Calculated properties

mBEEF predicts that CH7F5N6O2S (P-1) (at 3 GPa) (remark: doubtful) has a hole mass (harmonic mean over directions) of 6.659 m_e. HSE06 hybrid DFT predicts that Ba2Nb5O9 (#123) (+2% biaxial strain in the (001) plane) has a calculated band gap of 0.00 eV. M05-2X predicts that BiCN2F (#63) has a calculated smallest direct gap of 5.002 eV. PET-OMat-S (machine-learned potential) gives LuIn2BiTe4 (#10) (on the lattice of LaIn2BiTe4) a bulk modulus of 21 GPa. DFT (PBEsol) predicts that K4IrS4 (#12) (remark: not the ground state) has a bulk modulus of 21 GPa. HSE06 hybrid DFT predicts that YSn2 (#191) has a density of states within about 0.2 eV of the Fermi level of 0.553 states/eV per atom and a mean Fermi velocity of 8.130 10⁵ m/s. TPSS gives RuIrCo (#25) (remark: doubtful) an energy of formation of 0.08 eV/atom. PET-OMat-S (machine-learned potential) gives Rh2CoRuAl4 (#166) a lowest optical phonon at the zone centre (negative if imaginary) of 144.1 cm⁻¹.